AlB2PAs2 in Imm2, (100) surface, 3.5 Å film | r2SCAN | surface energy per unit area 0.81 J/m²
Sc₂PtRh₇In₆ in Pm, #6 | r2SCAN | formation enthalpy -0.73 eV per atom
(100)-oriented InSeO₃F surface in P1̄, #2, 8.2 Å film | HSE06 | computed direct gap E_g,dir 4.879 eV
Ba₄ZnCdAs₂Sb₂ in Cm, #8 | PBEsol+D3(BJ) | formation enthalpy -0.89 eV per atom
HfZr₃N in Pm3̄m, #221 | r2SCAN | D(E) averaged from about 0.4 eV below to about 0.4 eV above E_F 0.800 states/eV per atom | modulus of rigidity (Hill average) 78.00 GPa | VRH Young's modulus 197.9 GPa | elastic stiffness coefficient c11 221.7 GPa | elastic stiffness coefficient c12 103.2 GPa | elastic stiffness coefficient c44 93.78 GPa
(100)-oriented Na₃Tl₂Br₅ surface in C2/m, #12, 12.6 Å film | HSE03+SOC | E_vac − E_VBM 6.65 eV
MgCuSnS4 in Imma, neutral S vacancy (next to 1 Cu, 2 Mg and 1 Sn), 28-atom cell, from the pure elements | r2SCAN | defect formation enthalpy ΔH_f 0.16 eV
Ca3Ag7Zn2 in R-3m | r2SCAN | a-axis lattice constant 5.660 angstrom | c lattice constant 26.78 angstrom | mass per unit volume 6.746 g/cc | avg. NN distance r_NN 2.839 angstrom | shortest interatomic distance d_min 2.676 angstrom
Si₃C in Cmcm, #63, neutral O interstitial defect (Oᵢ), 32-atom cell | LAK | D(E) averaged from about 0.4 eV below to about 0.4 eV above E_F 0.046 states/eV per atom
Li₄BaAs₂ in R3̄m, #166, Te incorporated on the As sublattice (TeAs), 1 in 14 | r2SCAN+D3(BJ) | computed maximum gap around the Fermi energy 1.045 eV | computed energy gap between occupied and unoccupied states 0.000 eV
Rh4Pt5Zn in P4/mmm, (101) surface, 5.4 Å film | r2SCAN (remark: doubtful: it includes the strain energy of another functional's geometry) | surface energy per unit area 2.01 J/m²
ZrTa2Si2 in P4/mbm | HSE06 | D(E) averaged from about 0.2 eV below to about 0.2 eV above E_F 0.166 states/eV per atom